Computed values

When Ta$_{2}$V$_{4}$C$_{3}$ (P3m1) is calculated with GGA-PBEsol, the lowest optical phonon frequency at Γ (imaginary shown as negative) is 60.17 cm⁻¹. When NbRu$_{7}$ (Fmm2) is calculated with PET-MAD-S 1.6 (machine-learned potential), the lowest optical phonon frequency at Γ (imaginary shown as negative) is 101.3 cm⁻¹. We ran GGA-PBEsol on ordered Ga$_{0.6}$Al$_{0.4}$P$_{0.6}$As$_{0.4}$ (Imm2) and found that its lowest optical phonon frequency at Γ (imaginary shown as negative) is 63.99 cm⁻¹. When LaRuRhAs$_{2}$ (I-4m2) is calculated with GGA-PBEsol, the lowest optical phonon frequency at Γ (imaginary shown as negative) is 94.01 cm⁻¹. When B1 AlN ((110) in-plane biaxial strain of -3%) is calculated with r²SCAN, the lowest optical phonon frequency at Γ (imaginary shown as negative) is 503.0 cm⁻¹, the mean κ$_{lat}$ (T = 300 K) is 126.9 W/(m·K) and the isotropic average of the lattice thermal conductivity tensor at 300 K in the absence of isotopic disorder is 127.1 W/(m·K). In the lab, unstrained AlN (wurtzite, P63mc) shows a thermal conductivity of 260 W/(m K). We ran HISS on VSn$_{3}$ (I4/mmm) and found that its lowest optical phonon frequency at Γ (imaginary shown as negative) is -144.6 cm⁻¹. When PbRuTeO6 (P312) (+2% biaxial strain in the (0001) plane, other dimensions held) is calculated with SevenNet-0 (machine-learned potential), the lowest optical phonon frequency at Γ (imaginary shown as negative) is 58.29 cm⁻¹. When β-V2O5 (P21/m) (+1.2% uniaxial strain along [100]) is calculated with HSE06+D3(BJ), the lowest optical phonon frequency at Γ (imaginary shown as negative) is 90.09 cm⁻¹.